DFT results

r²SCAN with the coupling to phonons predicts that MnP-type RhSi has a Sommerfeld coefficient γ (r2SCAN, SOC-corrected where applicable) of 1.66 mJ/(mol K²).
r²SCAN with the coupling to phonons gives Sc2AsSe (Imma) (spin-orbit: if heavy) a Sommerfeld coefficient γ (r2SCAN, SOC-corrected where applicable) of 4.98 mJ/(mol K²).
r²SCAN with the coupling to phonons predicts that Ca2RhAl3 (P63/mmc) has a Sommerfeld coefficient γ (r2SCAN, SOC-corrected where applicable) of 9.33 mJ/(mol K²).
r²SCAN with the coupling to phonons gives Y3InN (Pm-3m) a Sommerfeld coefficient γ (r2SCAN, SOC-corrected where applicable) of 5.65 mJ/(mol K²).